Computed values

Task: estimate the rev-vdW-DF2 result for an ordered monolayer of the thiol C6H6S (R-SH → RS* + ½ H2, R = phenyl) on bare (110)-oriented tungsten surface (areal density 3.54 nm⁻², 1-molecule supercell).
Answer: average number of bonds between adsorbate and surface, Nb 3 per molecule and average length of the bonds between the molecule's sulfur and surface tungsten 2.50 angstrom

Task: estimate the PBEsol ΔSCF on r²SCAN+rVV10 geometries result for an S atom (in CH3S; bonded to C, and to Si of the surface) of reacted MeSH (split into CH3S (on Si) and H (on Si)) on bare (100)-oriented silicon surface with asymmetric dimers in a primitive (2×2) pattern (surface concentration Γ = 0.85 nm⁻²) (remark: its lab check passed, but had no case like this; other products may be lower).
Answer: S 2p3/2 BE (vs. E_vac of the adsorbate-free surface, one-point calibration to experiment) 167.27 eV

Task: estimate the transition-state theory on rev-vdW-DF2//r²SCAN+rVV10 result for the reaction SiH4(g) + H* → SiH3* + H2(g) (exchange with a surface group; the molecule's H atom bonds to the surface group's H atom, and the rest of the molecule stays on the surface) at a surface N atom on H/AlN(000-1) (fractional H surface coverage 0.75, slab supercell with 1.00 nm² surface area per side) (remark: not checked against measurements).
Answer: log10 r (r in s⁻¹ per free site), from the gas phase at 1 Torr and 1100 °C 1.0, log10 r (r in s⁻¹ per free site), from the gas phase at 1 Torr and 1350 °C 1.3 and log10 r (r in s⁻¹ per free site), from the gas phase at 1 Torr and 1600 °C 1.6

Task: estimate the LAK on r²SCAN geometries result for an In atom (bonded to 5 O; to 6 O without the defect; 2.98 Å from the defect) at interstitial H (charge +1; as a hydroxyl; nearest metals Zn at 2.3 Å, In at 2.6 Å, Ga at 2.6 Å, Zn at 2.7 Å and In at 3.0 Å) in amorphous InGaZnO4 (cooled at 270 K/ps) (remark: such values missed their lab check, which had only other elements; a learned potential made the glass; the sign means little, as η is near 1).
Answer: QCC C_Q for In-115 162 MHz

Task: estimate the ωB97M-V//ωB97X-D3(BJ) result for the gas-phase dissociation Sc(MeCp)2⁺ → Sc(MeCp) + MeCp⁺ (remark: not checked against measurements; a ground state's spin is unsure).
Answer: dissociation energy at 0 K 7.50 eV

Task: estimate the RPBE//rev-vdW-DF2 result for CH3CHCHC adsorbed on Co/Si-terminated CoSi(100) (remark: the same calculation in rev-vdW-DF2 missed its lab check).
Answer: reaction energy of formation from gaseous CH₄ and gaseous H₂ 5.06 eV

Q: What does rev-vdW-DF2 give for the band of the bend of OH bonded to Hf (mixed with the Hf-O stretch of OH bonded to Hf; bend of OH bonded to Hf and Si; one mode per cell) at the reacting site after the step Hf-O-H* + SiCl4 → Hf-O-SiCl3* + HCl (earlier: HfCl4 binds at O-H and loses Cl as HCl, then H2O replaces the grafted group's Cl with OH, releasing HCl (three times)) on Q³ α-cristobalite SiO₂(101) surface (4.9 SiOH nm⁻²) (1.6 nm² supercell) (remark: such values missed their lab check in r2SCAN+rVV10; the product may have lower forms; less sure, as it couples to atoms that were held)?
A: The harmonic wavenumber is 501 cm-1.

Q: What does r²SCAN-D4//ωB97X-D3(BJ) give for the gas-phase DEA reaction CHClBr + e⁻ → CHBr + Cl⁻ (remark: not checked against measurements; a ground state's spin is unsure)?
A: The thermochemical threshold at 0 K is 0.23 eV.